Formula, Case, Functional, N↑ − N↓ summed over all Ni atoms [electrons], N↑ − N↓ summed over all Si atoms [electrons]
silicon (Si), "Ni_Si, charge state -2, S = 1, approximately C_3v symmetry", r2SCAN on HSE06 geometries, 0.85, 1.15